Simulation summary

Formula & Symmetry & Theory & Remark & Highest zone-center phonon frequency [cm⁻¹] \\
\hline
Co2Al3 & I4/mmm & PET-OMat-S (machine-learned potential) & without LO-TO splitting & 395 \\